With r²SCAN+rVV10, we obtain for a Pbcn Hf₀.₅Zr₀.₅O₂ (111) slab in vacuum (5 cation layers) (indices based on a 4.9 × 5.7 × 5.2 Å unit cell, layered Hf/Zr ordering, 2 adsorbed H₂O per face, 48 Å² surface cell) (remark: not checked against measurements; sensitive to the arrangement of H; the k-mesh can miss a band edge) an electron affinity (from the bulk band edge, face with the higher vacuum level) of 2.63 eV and an electron affinity (from the bulk band edge, face with the lower vacuum level) of 2.46 eV. With one-shot HSE06 on r²SCAN+rVV10 orbitals and geometries, we obtain for a substrate-free HfO₂ film with a thickness of 6 cation layers, cut parallel to the (001) plane of the polar Pca21 crystal (P along [001], double-sided H₂O adsorption (4 per face) with 1 H⁺ removed at P+ and re-adsorbed at P−, all per 26 Å² cell) (remark: not checked against measurements; some molecules are loosely bound and turn easily; sensitive to the arrangement of H; the k-mesh can miss a band edge) an electron affinity (from the bulk band edge, polarization's positive face) of 1.10 eV and an electron affinity (from the bulk band edge, polarization's negative face) of 1.15 eV. Calculations on a free-standing (100) film of 8 cation layers cut from tetragonal (P42/nmc) ZrO2 (indexed on a 3.6 × 3.6 × 5.2 Å cell, with 3 HF taken up on each face per 37 Å² cell) with r²SCAN+rVV10 (remark: not checked against measurements; it may have no barrier to the lower form; sensitive to the arrangement of H; only metastable; the k-mesh can miss a band edge) yield an electron affinity (from the bulk band edge, face with the higher vacuum level) of 3.27 eV and an electron affinity (from the bulk band edge, face with the lower vacuum level) of 2.94 eV.